{"compound": "baddeleyite-type HfO₂", "system": "substitutional osmium on the hafnium site, charge +1, spin 3/2, about C1 symmetry, nucleus: Hf with 7 O at 2.04 to 2.21 Å, 3.19 Å from the atom with the most spin", "method": "HSE06", "net spin on the atom (in its Voronoi cell) [electrons]": 0.003, "net s spin on the atom (in its PAW sphere) [electrons]": 0.001, "net p spin on the atom (in its PAW sphere) [electrons]": 0.001}
{"compound": "4H-SiC", "space_group": "P63mc", "system": "vanadium (V, which isn't a vacancy) on Si's site next to a vacancy of C, 4H polytype, charge -2, spin 1/2, on the hexagonal site of C and the quasi-cubic site of Si, about Cs symmetry, nucleus: Si with 4 C at 1.84 to 1.92 Å, 3.26 Å from the atom with the most spin, mean of 2 alike", "method": "HSE06", "net spin on the atom (in its Voronoi cell) [electrons]": 0.007, "net s spin on the atom (in its PAW sphere) [electrons]": 0.002, "net p spin on the atom (in its PAW sphere) [electrons]": 0.002, "net d spin on the atom (in its PAW sphere) [electrons]": 0.001}
{"compound": "Si", "system": "defect pair of tellurium at a substitutional site and selenium at a substitutional site, charge +1, spin 1/2, about C3v symmetry, nucleus: Si with 4 Si at 2.35 to 2.36 Å, 3.87 Å from the atom with the most spin, mean of 3 alike", "method": "DD-PBE0 on HSE06 geometries", "remark": "probably depends on the cell's size; sensitive to the k-mesh", "net spin on the atom (in its Voronoi cell) [electrons]": 0.009}